Calculated properties

- gas-phase reaction MoCl5 + Si(O)(OSiH3)2 → Mo(OSiCl(OSiH3)2)Cl4, second reactant: a molecular model of a silanone, which is an Si=O; surface modeled: silica: ωB97X-D3(BJ) molar reaction entropy ΔrS at T = 298 K and p = 1 bar -199.1 J/(mol K), ΣZPE(products) − ΣZPE(reactants) 7.4 kJ mol⁻¹
- gas-phase reaction MoCl5 + cyclo[OSiH2OSiH2OSiH2] → Mo(OSiH2OSiH2OSiH2Cl)Cl4, second reactant: a molecular model of a siloxane ring of three Si; surface modeled: silica: ωB97X-D3(BJ) (remark: the new group bends back onto the metal, which a surface may not allow; the bond is only partly broken in the product) molar reaction entropy ΔrS at T = 298 K and p = 1 bar -172.7 J/(mol K), ΣZPE(products) − ΣZPE(reactants) 3.2 kJ mol⁻¹